formula, symmetry, theory, depth of the Ce³⁺ 5d level below the conduction band minimum [eV]
monoclinic Sr3K2Br8, C2/m, "r2SCAN+U, at the excited state's structure", 1.90